MgZn2-type W2Ni3Si, (11-20) face
functional: r²SCAN
surface energy γ: 2.96 J m⁻²

Y3ThBi4 [Cmmm, No. 65]
functional: r2SCAN+rVV10
bulk modulus B_0: 65 GPa

PbTi2O6 [C2/m]
functional: G0W0 from r2SCAN (with r2SCAN's spin-orbit coupling added)
computed direct bandgap E_g,dir (G0W0 with SOC): 2.51 eV
computed difference between the direct and fundamental band gaps (G0W0+SOC): 0.21 eV

BaMg11Zn12Se24 [Pm]
functional: HSEsol
V/N: 24.6 Å3/atom

ZrO2 [Pca21]
functional: r²SCAN
energy of the self-trapped electron level below the conduction band edge: 0.97 eV
electron self-trapping energy: 0.28 eV
depth of the self-trapped electron level on Zr: 0.97 eV

La5Sb4Te [Immm, No. 71], (001) face
functional: r2SCAN+rVV10
surface energy γ: 0.89 J m⁻²

Ga2GeTe [I-42d, No. 122]
functional: r²SCAN
calculated density: 5.32 g/cm³
ΔE vs. competing phases: -19 meV/atom
cohesion energy: 3.20 eV per atom

Pd2B [Pnnm], (101) surface
functional: GGA-PBEsol
surface energy γ: 1.80 J m⁻²